{"compound": "amorphous InGaZnO_x (In/Ga/Zn molar ratio 2/3/1)", "system": "O atom (of those within 4 Å) whose 1s level changes most at an O vacancy (charge 0)", "method": "r²SCAN", "remark": "such values missed their lab check; a learned potential made the glass; some sites may ionize in a larger cell; some sites include a lasting rearrangement of the glass", "mean absolute nuclear quadrupole coupling constant C_Q of oxygen-17 across 32 sites [MHz]": 4.05, "smallest magnitude of C_Q = e²qQ/h for ¹⁷O among 32 sites [MHz]": 1.06, "maximum absolute nuclear quadrupole coupling constant C_Q of oxygen-17 among 32 sites [MHz]": 5.65, "1σ spread in the magnitude of C_Q(¹⁷O) across 32 sites [MHz]": 1.14, "mean absolute ¹⁷O NQCC (C_Q) for the 6 sites with a first coordination shell of 2 In and 1 Ga [MHz]": 4.40, "mean ¹⁷O abs(C_Q), 3 sites bonded to 2 In, 1 Ga and 1 Zn [MHz]": 2.32}
{"compound": "amorphous InGaZnO_x (In/Ga/Zn molar ratio 2/1/2)", "system": "O atom (of those within 4 Å) whose 1s level changes most at an O vacancy (charge 0)", "method": "LAK on r²SCAN geometries", "remark": "such values missed their lab check; a learned potential made the glass; some sites may ionize in a larger cell; some sites include a lasting rearrangement of the glass", "mean absolute nuclear quadrupole coupling constant C_Q of oxygen-17 across 27 sites [MHz]": 3.32, "smallest magnitude of C_Q = e²qQ/h for ¹⁷O among 27 sites [MHz]": 0.63, "maximum absolute nuclear quadrupole coupling constant C_Q of oxygen-17 among 27 sites [MHz]": 5.03, "1σ spread in the magnitude of C_Q(¹⁷O) across 27 sites [MHz]": 1.19, "mean ¹⁷O abs(C_Q), 5 sites bonded to 2 In, 1 Ga and 1 Zn [MHz]": 2.27}
{"compound": "melt-quenched amorphous InGaZnO4 (quench rate 3 K/ps)", "system": "O atom (of those within 4 Å) whose 1s level changes most at an O vacancy (charge +2)", "method": "LAK on r²SCAN geometries", "remark": "such values missed their lab check; a learned potential made the glass; some sites aren't minima in HSE06; some sites include a lasting rearrangement of the glass", "mean absolute nuclear quadrupole coupling constant C_Q of oxygen-17 across 38 sites [MHz]": 3.60, "smallest magnitude of C_Q = e²qQ/h for ¹⁷O among 38 sites [MHz]": 1.39, "maximum absolute nuclear quadrupole coupling constant C_Q of oxygen-17 among 38 sites [MHz]": 6.43, "1σ spread in the magnitude of C_Q(¹⁷O) across 38 sites [MHz]": 1.27, "mean absolute ¹⁷O NQCC (C_Q) for the 4 sites with a first coordination shell of 2 In and 2 Ga [MHz]": 2.48, "mean ¹⁷O abs(C_Q), 5 sites bonded to 2 In, 1 Ga and 1 Zn [MHz]": 2.70}
{"compound": "amorphous In-Ga-Zn oxide (In:Ga:Zn = 2:1:1)", "system": "hydroxyl's O at interstitial H (charge +1)", "method": "HSE06 on r²SCAN geometries", "remark": "such values missed their lab check; a learned potential made the glass; some sites aren't minima in HSE06; some sites include a lasting rearrangement of the glass", "mean absolute ¹⁷O NQCC (C_Q) for the 3 sites with a first coordination shell of 1 In and 2 Zn [MHz]": 4.49}
{"compound": "amorphous InZnO_x (In/Zn = 1/3)", "system": "hydroxyl's O at an O vacancy holding two H (charge +2)", "method": "LAK on r²SCAN geometries", "remark": "such values missed their lab check; a learned potential made the glass", "mean absolute nuclear quadrupole coupling constant C_Q of oxygen-17 across 7 sites [MHz]": 5.71, "smallest magnitude of C_Q = e²qQ/h for ¹⁷O among 7 sites [MHz]": 4.33, "maximum absolute nuclear quadrupole coupling constant C_Q of oxygen-17 among 7 sites [MHz]": 6.67, "1σ spread in the magnitude of C_Q(¹⁷O) across 7 sites [MHz]": 0.89}
{"compound": "amorphous In-Zn oxide (In:Zn = 2:1)", "system": "hydroxyl's O at two interstitial H from a split H2 (charge 0)", "method": "HSE06 on r²SCAN geometries", "remark": "such values missed their lab check; a learned potential made the glass", "mean absolute nuclear quadrupole coupling constant C_Q of oxygen-17 across 4 sites [MHz]": 4.22, "smallest magnitude of C_Q = e²qQ/h for ¹⁷O among 4 sites [MHz]": 2.55, "maximum absolute nuclear quadrupole coupling constant C_Q of oxygen-17 among 4 sites [MHz]": 5.20, "1σ spread in the magnitude of C_Q(¹⁷O) across 4 sites [MHz]": 1.23}
{"compound": "amorphous InGaO_x (In/Ga = 2/1)", "system": "hydroxyl's O at interstitial H (charge -1; with two electrons trapped on metals)", "method": "HSE06 on r²SCAN geometries", "remark": "such values missed their lab check; a learned potential made the glass; most sites may ionize in a larger cell; some sites aren't minima in HSE06; some sites include a lasting rearrangement of the glass; most sites are probably less stable than at charge +1", "magnitude of the ¹⁷O quadrupole coupling constant C_Q (e²qQ/h), mean of 14 sites bonded to 3 In [MHz]": 4.85, "mean absolute ¹⁷O NQCC (C_Q) for the 4 sites with a first coordination shell of 1 In and 1 Ga [MHz]": 5.84}
{"compound": "amorphous InGaZnO_x (In/Ga/Zn molar ratio 10/1/1)", "system": "hydroxyl's O at interstitial H (charge +1)", "method": "r²SCAN", "remark": "such values missed their lab check; a learned potential made the glass; some sites aren't minima in HSE06; some sites include a lasting rearrangement of the glass", "magnitude of the ¹⁷O quadrupole coupling constant C_Q (e²qQ/h), mean of 13 sites bonded to 3 In [MHz]": 5.33}
{"compound": "amorphous InGaZnO_x (In/Ga/Zn molar ratio 1/1/4)", "system": "O atom (of those within 4 Å) whose 1s level changes most at an O vacancy (charge +2)", "method": "r²SCAN", "remark": "such values missed their lab check; a learned potential made the glass; some sites include a lasting rearrangement of the glass", "magnitude of the ¹⁷O quadrupole coupling constant C_Q (e²qQ/h), mean of 4 sites bonded to 4 Zn [MHz]": 1.67}
{"compound": "amorphous In-Ga oxide (In:Ga = 1:5)", "system": "hydroxyl's O at interstitial H (charge -1; with two electrons trapped on metals)", "method": "r²SCAN", "remark": "such values missed their lab check; a learned potential made the glass; some sites may ionize in a larger cell; some sites aren't minima in HSE06; most sites include a lasting rearrangement of the glass; most sites are probably less stable than at charge +1", "mean absolute nuclear quadrupole coupling constant C_Q of oxygen-17 across 33 sites [MHz]": 6.08, "smallest magnitude of C_Q = e²qQ/h for ¹⁷O among 33 sites [MHz]": 3.97, "maximum absolute nuclear quadrupole coupling constant C_Q of oxygen-17 among 33 sites [MHz]": 7.33, "1σ spread in the magnitude of C_Q(¹⁷O) across 33 sites [MHz]": 0.83, "magnitude of the ¹⁷O quadrupole coupling constant C_Q (e²qQ/h), mean of 11 sites bonded to 2 Ga [MHz]": 6.17, "magnitude of the ¹⁷O quadrupole coupling constant C_Q (e²qQ/h), mean of 4 sites bonded to 3 Ga [MHz]": 5.75}